We ran r²SCAN on metaboric acid (HBO2) (space group P2_12_12_1) and found that its ΔHf is -1.97 eV/atom. Experiment gives HBO2 (phase not stated) a formation enthalpy of -794.25 kJ/mol (298.15 K). When Cs2MgNiO4 (space group I-4) is calculated with r²SCAN+U, the crystallographic density Dx is 4.64 g cm⁻³ and the E_hull (compound itself excluded from the hull) is 168 meV per atom. We ran r²SCAN on sodium perchlorate (NaClO4) (space group I4_1/a) and found that its ΔHf is -0.62 eV/atom. In the lab, NaClO4 (Cmcm) shows a formation enthalpy of -386 kJ/mol (298 K). When BaAg2In2 (space group I4/mmm) is calculated with GGA-PBE, the volume per atom is 28.2 Å³/atom. We ran r²SCAN on FeRhIr (space group I4mm) and found that its crystallographic density Dx is 14.50 g cm⁻³, its atomisation energy per atom is 5.82 eV/atom and its electronic density of states at the Fermi level N(EF) is 0.956 per eV per atom. We ran HSE on Ba5Re3O15Cl (space group P6_3cm) and found that its calculated minimum direct band gap is 4.24 eV, its crystallographic density Dx is 6.14 g cm⁻³ and its E_hull (compound itself excluded from the hull) is -82 meV per atom. When Y2O2Se (space group P-3m1) is calculated with HSE, the calculated E_gap is 3.20 eV. We ran r²SCAN+D4 on GeSbTe (space group P3m1) and found that its net magnetic moment μ is 0.00 Bohr magnetons per atom.